Calculated properties

## a 3-atom Sn cluster on bare C54-TiSi2(001), lowest form found, unreacted with the surface
GGA-PBEsol results
remark: the same calculation in r2SCAN+rVV10 missed its lab check; rests on an intact structure that is metastable against reacting with the surface; the thin slab distorts; the surface is metastable, as it has a lower form
binding energy per atom relative to isolated adatoms (positive = bound): -0.08 eV
E_(N−1) + E1 − EN (adsorbed clusters and isolated adatom): -0.21 eV

## monoclinic zirconia (P21/c), Al(Zr)-Al(Zr) complex, defect charge -1, electron spin 1/2, point symmetry ~C1
r2SCAN on HSE06 geometries results
remark: this charge is never the stable one
total net spin on aluminum atoms: -0.01 electrons
total net spin on oxygen atoms: 1.02 electrons
total net spin on zirconium atoms: -0.01 electrons

## H2O* + I* → HI* + OH* on Mo(110) predosed to 6.2 I per nm², surface cell area 1.12 nm²
RPBE//rev-vdW-DF2 results
remark: not checked against measurements
ΔE of reaction with adsorbates at infinite separation: 1.13 eV

## the gas-phase dissociative ionization e⁻ + SiMe3(CF3) → SiMe3⁺ + CF3 + 2 e⁻
CCSD(T)//ωB97X-D3(BJ) results
remark: not checked against measurements
thermodynamic threshold (T = 0 K): 10.31 eV